First-principles data

DFT (PBE) predicts that orthorhombic NiGe (+3% biaxial strain in the (001) plane) has a density of states within about 0.2 eV of the Fermi level of 0.280 states/eV per atom.

DFT (r2SCAN) predicts that Au2AgSb (gold silver antimonide) (P-6m2, hexagonal) has a density of states within about 0.2 eV of the Fermi level of 0.310 states/eV per atom and a mean Fermi velocity of 11.38 10⁵ m/s.